Computed values

Crystal  System  Functional  Remark  Leaving-group distance d(In–O_lg) at the attacked In [Å]  In(attacked)–F(molecule) distance [Å]  F(molecule)–H(transferred) distance [Å]  Internuclear distance r from the migrating H to the leaving-group O [Å]
glassy InGaZnO$_{4}$  reaction In-O + HF → In-F + H-O of one molecule with one In-O bond, product configuration, at one 2.12 Å In–O bond chosen for a low transition state, attacked In bonded to 6 O, leaving O bonded to 1 Zn and 2 In at 116° and 138° to it  r²SCAN+rVV10  a learned potential made the glass; other bonds change too; the molecule falls apart with no barrier; the attacked bond doesn't fully break  2.40  2.39  1.66  0.99